DFT results

* ZnAuHf4N2 (#187): r²SCAN colour CIELAB (L*) 77, colour CIELAB (a*) 4, colour CIELAB (b*) 3, colour CIELAB (C*) 5